DFT results

- lone Cr atom on a substrate-free pristine 1T-PtS2 single layer, where it lands: r2SCAN+rVV10 net Bader charge of Cr 0.92 e, Hirshfeld moment on Cr 4.33 μ_B, total magnetization 6 μ_B, shortest chromium–sulfur distance 2.40 Å
- Ru (P63/mmc, no. 194), Cr on Ru's site at the coherent twin boundary on (10-11): DFT (r2SCAN) net Bader charge on Cr at the tighter of the fault-plane sites 0.83 e, first-neighbour distance of Cr at the tighter site in the fault plane 2.471 Å, Bader charge of Cr far from the fault 0.86 e, shortest interatomic distance to Cr at a site far from the fault 2.632 Å, relaxation volume Ω_rel in the bulk-like region distant from the fault -0.9 Å³
- Cr adatom on free-standing monovacancy graphene (one C atom missing), where it lands: r2SCAN+rVV10 net Bader charge of Cr 1.19 e, Hirshfeld moment on Cr 2.36 μ_B, total magnetization 2 μ_B, shortest chromium–carbon distance 1.85 Å
- clean (100) surface of silicon with p(2×2) ordering of buckled dimers, Cr atom (bonded to 6 C) of intact adsorbed Cr(CO)6, coverage 0.85 per nm²: r2SCAN on r2SCAN+rVV10 geometries (remark: less sure, as electrons probably drifted into a level that the hole pulls down) Bader charge of Cr with the core hole (hole charge included) 0.99 e, Bader electrons gained by the adsorbate upon core-hole creation (overestimates the charge transfer) 0.28